First-principles data

| Formula | Space group | Functional | Shear modulus [GPa] | Young's modulus [GPa] |
|---|---|---|---|---|
| Cu₂Pa₄O₁₁ | No. 15 | r²SCAN+U | 43 | 116 |